the reactant complex of the gas-phase insertion TaF5 + SiF2 → Ta(SiF3)F4, singlet by r²SCAN-D4//ωB97X-D3(BJ) (remark: not checked against measurements) -> H − H(separated reactants) at 298 K -63.8 kJ/mol
intermediate species in the vapor-phase ligand exchange of WO2Cl2 with AlI3 producing WO2ClI and AlClI2, spin singlet, original and newly formed bonds coexisting by PBE0-D3(BJ)//ωB97X-D3(BJ) (remark: not checked against measurements) -> H − H(separated reactants) at 298 K -48.9 kJ/mol
reactant-side complex (gas-phase ligand exchange, MoO2F2 + Zn(C2H5)2 → MoO2(C2H5)F + Zn(C2H5)F), spin multiplicity 1 by PW6B95-D3(BJ)//ωB97X-D3(BJ) (remark: not checked against measurements) -> H − H(separated reactants) at 298 K -20.7 kJ/mol
reactant complex of the gas-phase ligand exchange Cu(iPr-amd) + Al(CH3)2Cl → CuCl + Al(iPr-amd)(CH3)2, singlet; iPr-amd: N,N'-diisopropylacetamidinate by r²SCAN-D4//ωB97X-D3(BJ) (remark: not checked against measurements) -> H − H(separated reactants) at 298 K -255.5 kJ/mol
the reactant complex of the gas-phase insertion AlCl3 + SiF2 → Al(SiClF2)Cl2, singlet by PBE0-D3(BJ)//ωB97X-D3(BJ) (remark: not checked against measurements) -> H − H(separated reactants) at 298 K -87.8 kJ/mol
product complex of the gas-phase reaction Si(CH3)3(N(CH3)2) + Si(NH2)(OSiH3)3 → Si(CH3)3(NHSi(OSiH3)3) + HN(CH3)2, singlet; second reactant: a molecular model of an amino group on oxide; surface modeled: silicon oxynitride by r²SCAN-D4//ωB97X-D3(BJ) (remark: not checked against measurements) -> H − H(separated reactants) at 298 K -53.6 kJ/mol
the reactant complex of the gas-phase addition WO2Cl2 + CH3OH → WO(CH3O)(OH)Cl2, singlet by ωB97M-V//ωB97X-D3(BJ) (remark: not checked against measurements) -> H − H(separated reactants) at 298 K -53.7 kJ/mol
intermediate of the gas-phase ligand exchange Mo(N(CH3)2)4 + BH3 → MoH(N(CH3)2)3 + BH2N(CH3)2, spin singlet, original and newly formed bonds coexisting by ωB97M-V//ωB97X-D3(BJ) (ωB97X-V for some structures) (remark: not checked against measurements) -> H − H(separated reactants) at 298 K -197.0 kJ/mol
intermediate of the gas-phase silylation Ir(EtCp)(cod) + SiH4 → Ir(SiH3)(cod) + EtCpH, singlet, whose only reacting bonds are the old Ir-C and the new Ir-Si; EtCpH: 1-ethylcyclopentadiene, cod: 1,5-cyclooctadiene by PW6B95-D3(BJ)//ωB97X-D3(BJ) (remark: not checked against measurements) -> H − H(separated reactants) at 298 K 45.1 kJ/mol
reactant-side complex (gas-phase ligand exchange, Rh(CH2CHCH2)(CO)2 + AlH3 → RhH(CO)2 + AlH2(CH2CHCH2)), spin multiplicity 1 by PW6B95-D3(BJ)//ωB97X-D3(BJ) (remark: not checked against measurements) -> H − H(separated reactants) at 298 K -67.4 kJ/mol
intermediate species in the vapor-phase ligand exchange of MoF5 with AlCl3 producing MoClF4 and AlCl2F, doublet, with both the old and the new bonds by ωB97M-V//ωB97X-D3(BJ) (ωB97X-V for some structures) (remark: not checked against measurements) -> H − H(separated reactants) at 298 K -148.9 kJ/mol
entrance-channel complex of the gas-phase CuCl + Si2H6 → Cu(SiH3) + SiH3Cl silylation, spin multiplicity 1 by r²SCAN-D4//ωB97X-D3(BJ) (remark: not checked against measurements) -> H − H(separated reactants) at 298 K -141.2 kJ/mol